Computed values

RPBE run on AgLiBeS2 (silver lithium beryllium sulfide) in I-4m2, no. 119 finished: calculated smallest direct gap = 2.540 eV
r2SCAN run on In3AsSb2 in I-4m2, no. 119 finished: mean atomic volume = 32.9 A^3/atom
MACE-MPA-0 (machine-learned potential) run on CoSi (cobalt monosilicide) in P63/mmc, no. 194, starting model isostructural with NiAs finished: mean atomic volume = 12.2 A^3/atom
r2SCAN run on SrAl2NbO6 (strontium aluminum niobium oxide) in I-42m, no. 121 finished: mean atomic volume = 10.0 A^3/atom
MACE-MPA-0 (machine-learned potential) run on Mo-Mn compound MoMn in Pm-3m, no. 221 finished: energy relative to the Cmmm phase = 15.79 meV atom⁻¹
PBE run on InAlO3 (indium aluminum oxide) in R3m, no. 160, uniaxial strain ∥ [0001]: +1.6%, transverse dimensions constant finished: E_strained − E_unstrained = 2.413 meV atom⁻¹, uniaxial tensile stress (negative in compression) = 4.640 GPa
Stillinger-Weber (force field) run on ordered ZnS0.5Te0.5 in P3m1, no. 156, biaxial ε∥ = -2.25%, (11-20) plane finished: mean atomic volume = 23.7 A^3/atom
PBEsol run on ZrNb2H4 (zirconium niobium hydride) in I41/a, no. 88 finished: density of states within about 0.4 eV of the Fermi energy = 0.444 states/eV per atom
PBEsol run on InGaPSb in R3m, no. 160, biaxial ε∥ = +1.5%, (0001) plane finished: mean atomic volume = 27.5 A^3/atom
r2SCAN run on ordered GeS0.5Se0.5, two-dimensional crystal (remark: doubtful: it relaxed to a cell whose proportions differ from the given one's by over 8%; without LO-TO splitting) finished: top zone-centre optical mode = 344 cm⁻¹
PET-OMat-S (machine-learned potential) run on rock-salt ZnO in Fm-3m finished: G_Hill = 56.89 GPa, VRH-averaged elastic modulus E = 152.6 GPa, C11 = 206.4 GPa, C12 = 137.1 GPa, C44 = 79.25 GPa, Hill-averaged Poisson ratio = 0.341 [measured: ZnO (P63mc): Young's modulus 123.6 GPa (single crystal, 298 K); ZnO (wurtzite, P63mc): shear modulus 45.55 GPa (single crystal, 293 K, Hill average from single-crystal constants, ultrasonic pulse), Poisson's ratio 0.357 (single crystal, 293 K, Hill average from single-crystal constants, ultrasonic pulse)]
PBE run on HfSiO4 (hafnium silicate) in F-43m, no. 216, biaxial ε∥ = -0.8%, (001) plane finished: E_strained − E_unstrained = 0.754 meV atom⁻¹, ⟨σ∥⟩ (tension positive) = -0.603 GPa
RPBE run on ordered Sc0.5Al0.5N in Pna21, no. 33 finished: energy relative to the P3m1 phase = -68.18 meV atom⁻¹
PBEsol run on La-Y compound LaY in P-6m2, no. 187, biaxial ε∥ = +1.2%, (0001) plane finished: unit-cell edge length a = 3.654 Å, unit-cell edge length c = 5.761 Å, density = 5.678 g/cc, average nearest-neighbor distance ⟨dNN⟩ = 3.571 Å, min. Y–1NN distance = 3.571 Å, longest Y–neighbour distance in the first coordination sphere = 3.654 Å
PET-OMat-S (machine-learned potential) run on BaSrW2O8 (barium strontium tungsten oxide) in I-4, no. 82, +2.25% (001) biaxial strain, out-of-plane dimension fixed finished: E_strained − E_unstrained = 6.936 meV atom⁻¹, ⟨σ∥⟩ (tension positive) = 2.788 GPa
PBE run on Y2CoTiO6 (yttrium cobalt titanium oxide) in P4/mmm, no. 123 finished: E_f = -2.62 eV atom⁻¹
LDA run on Y2Pt8GaAl in Cmmm finished: density of states within about 0.4 eV of the Fermi energy = 0.389 states/eV per atom
PBE+D3(BJ) run on In2AlAs3 (indium aluminum arsenide) in P3m1, no. 156, in the unit cell of In2AlP3 finished: calculated smallest direct gap = 0.743 eV
PBE run on Sn2Si5C2Ge5 in R3m, no. 160 finished: E_f = 0.36 eV atom⁻¹
PBE+D3(BJ) run on In2SeS in Pm, -3% uniaxial strain along [100], other dimensions held finished: lowest zone-center optical phonon frequency (negative if imaginary) = 40.72 cm⁻¹
PET-OMat-S+D3(BJ) (machine-learned potential) run on Rb2SnO2 (rubidium tin oxide) in P212121, no. 19, biaxial ε∥ = -1.5%, (001) plane finished: E_strained − E_unstrained = 2.013 meV atom⁻¹, ⟨σ∥⟩ (tension positive) = -0.912 GPa
PBE run on Al6P2As3Sb in Cm, +0.8% uniaxial strain along [001] finished: electron band mass = 0.17 m_e
PET-MAD-S 1.6 (machine-learned potential) run on Li2TaNbO6 (lithium tantalum niobium oxide) in R3, no. 146, P = 3 GPa finished: mean atomic volume = 10.7 A^3/atom
PBE run on W-Pt compound WPt in Pmma, no. 51 finished: lowest zone-center optical phonon frequency (negative if imaginary) = 85.59 cm⁻¹